At the rev-vdW-DF2 level, 5L MoSe2 with AbA-BcB-CaC-AbA-CaC stacking (site order: bottom to top, uppercase = anion) (remark: not checked against measurements) shows a mean on-site electrostatic potential of layer 2 with respect to that of layer 1 (layers labeled from the bottom) of -43.4 mV, a mean on-site electrostatic potential of layer 3 with respect to that of layer 2 (layers labeled from the bottom) of -54.7 mV, a mean on-site electrostatic potential of layer 4 with respect to that of layer 3 (layers labeled from the bottom) of -52.0 mV and a mean on-site electrostatic potential of layer 5 with respect to that of layer 4 (layers labeled from the bottom) of 40.6 mV.
According to rev-vdW-DF2 with spin-orbit coupling, a MoS2 multilayer of 6 layers in the AbA BcB CaC BcB CaC BcB stacking order (site order: bottom to top, uppercase = anion) (remark: not checked against measurements) has a mean on-site electrostatic potential of layer 2 with respect to that of layer 1 (layers labeled from the bottom) of -53.1 mV, a mean on-site electrostatic potential of layer 3 with respect to that of layer 2 (layers labeled from the bottom) of -61.5 mV, a mean on-site electrostatic potential of layer 4 with respect to that of layer 3 (layers labeled from the bottom) of 60.4 mV, a mean on-site electrostatic potential of layer 5 with respect to that of layer 4 (layers labeled from the bottom) of -60.4 mV and a mean on-site electrostatic potential of layer 6 with respect to that of layer 5 (layers labeled from the bottom) of 51.3 mV.